First-principles data

Within PET-OMat-S (machine-learned potential), RePd<sub>7</sub>Pt in Imm2 is found to have a bulk modulus of 193 GPa.